1. RbInI₄O₁₂ in C2, No. 5: hybrid DFT (HSE06) calculated Eg 4.65 eV
2. UPdGa in P6̄2m, No. 189: optB86b-vdW DOS near EF (about ±0.2 eV) 1.749 states/eV per atom, degree of spin polarisation around EF 68.13 %, maximum spin magnetic moment on a single atom 1.973 Bohr magnetons